Computed values

diamond cubic Si (Fd-3m), vacancy of Si next to interstitial H, charge 0, spin 1/2, about Cs symmetry, nucleus: Si with 4 Si at 2.35 to 2.36 Å, 3.81 Å from the atom with the most spin, mean of 2 alike by PBEsol on HSE06 geometries -> atomic spin population (Voronoi partitioning) 0.037 electrons
low-density a-InGaZnO4 (ρ = 4.75 g/cm³), O atom (bonded to 1 In, 1 Ga and 1 Zn; 2.85 Å from the defect) at interstitial H (charge -1; as H on metal; nearest metals Zn at 1.6 Å, In at 2.1 Å, Zn at 2.1 Å, Ga at 3.0 Å and In at 3.2 Å) by r2SCAN (remark: not checked against measurements; a learned potential made the glass; usually not the lowest form at this charge; without the cell's charged background, about 0.2 eV higher per unit of positive charge; with the core hole its sign may differ) -> initial-state O 1s binding energy relative to the average for oxygen in the defect-free film 0.04 eV, initial-state oxygen 1s core-electron binding energy minus that of the same atom without the defect -0.17 eV
F-substituted, OH-terminated amorphous SiO2 (rearranged, 4.1 OH nm⁻² replaced), 1.45 nm² surface cell by r²SCAN+rVV10 (remark: a rebuilt layer, which a real surface needn't reach; one patch of a glass that a learned potential made) -> vacuum level shift relative to the unmodified surface, referenced to the electrostatic potential deep in the slab 0.94 eV
an adlayer of SiCl on Si-terminated tetragonal WSi2(112), 1.24 nm² cell by rev-vdW-DF2 (remark: not checked against measurements; the surface itself rearranges) -> mean energy of formation per adspecies at a surface density of 6.4 nm⁻², relative to SiH4(g), HCl(g) and H2(g) -1.25 eV, mean energy of formation per adspecies at a surface density of 10.5 nm⁻², relative to SiH4(g), HCl(g) and H2(g) -0.99 eV
cubic BAs (F-43m), interstitial Ta, charge +1, no free-carrier scattering by HSE06 (partly with r²SCAN force constants) + T-matrix and Boltzmann transport (remark: the same calculation in r2SCAN missed its lab check on dopants that give free carriers; from a small supercell, whose images affect the defect strongly) -> defect concentration giving Δκ_L/κ_L,0 = −10% at room temperature 1.8e+17 cm⁻³, defect concentration giving Δκ_L/κ_L,0 = −50% at room temperature 1.7e+18 cm⁻³
splitting of chemisorbed Al(C2H5)2I into adsorbed Al(C2H5)2 and an iodine adatom on Al-terminated Al3Ti(110) by r²SCAN+rVV10//rev-vdW-DF2 (remark: the same calculation in rev-vdW-DF2 missed its lab check; the top lies below the separated reactants or products) -> activation barrier relative to the adsorbed reactant -0.02 eV, transition-state energy referenced to the vapor-phase reactant -1.45 eV
a (001) superlattice of rutile TiO2 and SnO2, 5 and 1 cation planes in turn, stress-free, space group Cmcm by r²SCAN+rVV10 (remark: not checked against measurements; the rutile cell can't hold a distortion that may lower it) -> normalized projection of the VBM onto O atoms 0.98, Ti contribution to the conduction band minimum 0.92, O contribution to the conduction band minimum 0.05
bare Mo(110), reaction MoO2(acac)2 → C10H13MoO6* + H* (by C-H scission; MoO2(acac)2 = bis(acetylacetonato)dioxomolybdenum) at a full inhibitor layer of acetylacetone (enol) (bound by Hacac → C5H7O2* + ½ H2; 3.3 per nm²), 1.54 nm² cell by rev-vdW-DF2//r²SCAN+rVV10 (remark: not checked against measurements; a product has no bond to the surface, and might desorb) -> ΔE_r for forming the adsorbed products from the non-interacting reactants -0.29 eV
interstitial H near the Si3N4/Al0.25Ga0.75N interfaces on both polar faces, 1.4 Å into the amorphous Si3N4 from interface 1, the metal face, (0001), of Al0.25Ga0.75N against Si3N4, bonded to 1 N at charge +1, bonded to 1 Si at charge -1 by HSE06 (remark: one site in one model) -> total spin magnetization in charge state +1 0.00 Bohr magnetons, distance from the H atom to its nearest bonded neighbor, N, in the +1 charge state 1.022 Å, IAO atomic charge of H for the defect in charge state +1 0.31 e
polar Pca2₁ phase of Hf0.5Zr0.5O2 with 12.5 cat.% La and 12.5 cat.% Ta, unstressed, disorder represented by a single Hf12Zr12La4Ta4O64 quasirandom cell by r²SCAN+rVV10 (remark: the polar phase is strongly distorted) -> mean La charge state from Bader partitioning, positive for electron loss 2.15 e, mean Hf charge state from Bader partitioning, positive for electron loss 2.73 e, mean Zr charge state from Bader partitioning, positive for electron loss 2.69 e, mean Ta charge state from Bader partitioning, positive for electron loss 3.01 e, mean O charge state from Bader partitioning, positive for electron loss -1.34 e
Be-alloyed rock-salt MgO containing 4 Be in place of Mg per 16 formula units, one quasi-random arrangement, film strained +1% biaxially in the (111) plane, P1 structure by HSE06 on r²SCAN+rVV10 geometries (remark: not checked against measurements; for one orientation of the dopants) -> calculated E_gap 6.36 eV
the aqueous equilibrium [Sc(H2O)7]³⁺ + SO4²⁻ ⇌ [Sc(SO4)(H2O)5]⁺ + 2 H2O, ligand, in any protonation state: sulfate by DLPNO-CCSD(T)/CBS//B3LYP-D4 plus ωB97M-V/SMD solvation with no outer waters (remark: the same calculation in ωB97M-V/SMD missed its lab check; the method's mean absolute error on like measurements is 9.5 log units) -> log K for binding at 25 °C 20.4